First-principles data

According to RPBE ΔSCF on r2SCAN+rVV10 geometries, a surface Ru atom (bonded to 6 Al and 4 Ru, and to C and S of the adsorbate; 0.2 Å above the adsorbate-free surface's top heavy atom) beside reacted thiophene (rearranged) on bare RuAl(110) (coverage 1.00 per nm²) (remark: its lab check passed, but had no case like this; other products may be lower) has an E_B(Ru 3d5/2) − E_B(substrate Ru 3d5/2) of 0.61 eV.